Formula, Symmetry, System, Functional, Remark, Bulk modulus [GPa]
YNiZnSi2, "I-4m2, no. 119", -, MACE-MPA-0 (machine-learned potential), -, 116
AlIn3P2AsSb, P1, -, PET-OMat-S (machine-learned potential), -, 53
Zr3Nb3Ir2, "Pmm2, no. 25", -, PBEsol, -, 192
NaSrBi, F-43m, -, PET-MAD-S 1.6 (machine-learned potential), -, 22
MnMg3Se4, P-42m, -, PBEsol, -, 49
Cr3MnGa2, "P4mm, no. 99", -, HSE06, -, 216
TiNb2CN2, "I4/mmm, no. 139", -, PBEsol, -, 296
RuAgGaAl, "F-43m, no. 216", -, MACE-MPA-0 (machine-learned potential), -, 139
MoCuAl, I4mm, -, PBEsol, -, 180
NbW4, "I4/m, no. 87", -, MACE-MPA-0 (machine-learned potential), -, 331
OsAu5, Cmmm, -, HSE06, -, 174
CrAu5, "Cmmm, no. 65", -, MACE-MPA-0 (machine-learned potential), -, 132
Zr6MoW3, "Amm2, no. 38", -, PBEsol, -, 133
Mg2TeSe, "P4/nmm, no. 129", 2 + 2 superlattice, PBEsol, -, 55
TiNb2Fe2Pd, "I4mm, no. 107", -, MACE-MPA-0 (machine-learned potential), -, 168
In5NAs3Sb, "R3m, no. 160", -, SevenNet-0 (machine-learned potential), -, 47
ZrAgAl, P-6m2, -, PET-OMAD-S (machine-learned potential), -, 104
CuZn2Ga, "P6_3/mmc, no. 194", -, PBEsol, -, 98
NbMo2VSi4, "Pmm2, no. 25", -, PBEsol, -, 191
MgSc2GeO6, "R3, no. 146", -, PBEsol, -, 167
Pt5AlSi, "P4/mmm, no. 123", -, PBEsol, -, 242
TlGaCl2F4, "C2/m, no. 12", -, PBEsol, -, 25
La3Ni2Au, "P4/mmm, no. 123", -, HSE06, -, 66
RbKH2, "R3m, no. 160", -, SevenNet-0 (machine-learned potential), -, 14
BaSrAl3GaO8, "P3, no. 143", -, PBEsol, -, 102
ScSn2TaO6, "Amm2, no. 38", -, PET-MAD-S 1.6+D3(BJ) (machine-learned potential), -, 107
Pb3HfTi2O9, "P4mm, no. 99", -, MACE-MPA-0 (machine-learned potential), -, 69
Cs2TlCl3, "Immm, no. 71", -, LDA, -, 22
Zr8TaW, "P-1, no. 2", -, PET-OMat-S (machine-learned potential), -, 87
Cd3HgZn2Te6, P3m1, -, PBEsol, -, 43
MgV2Cl6, C2/m, -, rVV10, not the ground state, 28
Ni2Ga2Sn, "P-3m1, no. 164", -, PET-OMat-S (machine-learned potential), -, 106